Calculated properties

r²SCAN gives SiTe2 in I-42d an elastic stiffness coefficient c44 of 19.97 GPa, a highest zone-center phonon frequency of the computed cell of 377.5 cm⁻¹, a Poisson's ratio ν_H in the Hill approximation of 0.230, a polycrystalline longitudinal sound velocity of 2.692 km/s, an aggregate shear-wave velocity V_S of 1.594 km/s and an elastic Debye temperature θ_D of 161.4 K. PET-OMat-S (machine-learned potential) gives YCrF6 in #148 an elastic stiffness coefficient c44 of 72.66 GPa, a Poisson's ratio ν_H in the Hill approximation of 0.286, a polycrystalline longitudinal sound velocity of 6.389 km/s, an aggregate shear-wave velocity V_S of 3.496 km/s and an elastic Debye temperature θ_D of 446.7 K. PET-MAD-S 1.6 (machine-learned potential) gives Mg3CdSe2Te2 in R3m an elastic stiffness coefficient c44 of 13.30 GPa, a Poisson's ratio ν_H in the Hill approximation of 0.333, a polycrystalline longitudinal sound velocity of 3.875 km/s, an aggregate shear-wave velocity V_S of 1.938 km/s and an elastic Debye temperature θ_D of 207.3 K. PET-MAD-S 1.6 (machine-learned potential) predicts that Pt2CuAl4 in #123 has an elastic stiffness coefficient c44 of 73.84 GPa, a Poisson's ratio ν_H in the Hill approximation of 0.331, a polycrystalline longitudinal sound velocity of 4.798 km/s, an aggregate shear-wave velocity V_S of 2.410 km/s and an elastic Debye temperature θ_D of 324.6 K.